DFT results

Ag3InSc4 [#166] by DFT-r2SCAN => mean energy for a set of vacant lattice sites 1.30 eV
hexagonal Sb2Te [P-3m1], (01-11) surface by r2SCAN+D4 => workfunction 4.25 eV
LiSH (lithium hydrosulfide) [#54], (101) facet by r2SCAN+rVV10 => ionization potential 5.52 eV
Ag8As8CdO32Sr7 [#8] by DFT-HSE06 => net spin moment 0.00 μ_B/atom
CrInRh2 [#225], neutral chromium vacancy defect by DFT-r2SCAN => vacancy-induced Δμ_tot 3.64 μB
NaSi (sodium silicide) [#15], start: r²SCAN by G0W0@r2SCAN => minimum direct G0W0 band gap (r2SCAN starting point) 2.13 eV, E_g,dir − E_g (G0W0 on r2SCAN) 0.08 eV
InNi2Zr2 [#127] by DFT-r2SCAN => bulk elastic modulus 139 GPa
Nb2B3 [Cmcm], dilute Ir solute by DFT-r2SCAN => solution energy of Ir 0.53 eV, E_sol(Ir) at the solubility limit 0.97 eV, misfit volume of Ir -2.4 Å3
Cd2Zn2TeSe3 [C2], Cu on Zn's site by the study of a defect (r2SCAN+rVV10, along one configuration coordinate) => defect luminescence FWHM at 300 K 0.24 eV, Huang–Rhys parameter S of the defect center 10.5
Cu2ZnZr3 [#227] by RPBE (remark: −3.23 eV on another face) => E_ads of CO (RPBE) -3.68 eV
MgPRb [#129], carriers: holes by HSE06 with spin-orbit coupling where it matters, averaged at 300 K, over all directions => direction-averaged hole mass from HSE06 1.05 mₑ
Ge2Pd5Tb2 [#12], (20-1) facet by DFT-r2SCAN => workfunction 3.74 eV
NbTeSe [R3m] by r2SCAN+rVV10 (remark: the magnetic order is undecided) => net spin moment 0.28 μ_B/atom
B6Nb3W2 [#65], (151) facet by DFT-r2SCAN => specific surface energy 2.84 J m-2
beta-MgCl2 [P-3m1] by the RPA on parting layers (on PBEsol's orbitals, with r2SCAN+rVV10's spacing and relaxation) => exfoliation energy in the random phase approximation 8.1 meV/Å^2
La2Al17 [R-3m] by DFT-PBEsol => shear modulus 27 GPa, elastic modulus 71 GPa